Computed values

At the rev-vdW-DF2 level, Pb<sub>2</sub>Sn<sub>2</sub>SSe<sub>2</sub>Te (space group Pmm2) (remark: doubtful: the cell and its end members may not have kept one structure) shows an E<sub>mix</sub> (ref. Pb<sub>4</sub>SSe<sub>2</sub>Te and Sn<sub>4</sub>SSe<sub>2</sub>Te, both Pmm2) of 5.150 meV per atom.